Calculated properties

| Compound | Method | Relative energy (starting structure = 0) [eV] |
|---|---|---|
| Si: the Si(001) surface with 3 Ge and 2 H added, and 1 Si removed, structure 754a42 | PBEsol | -0.02 |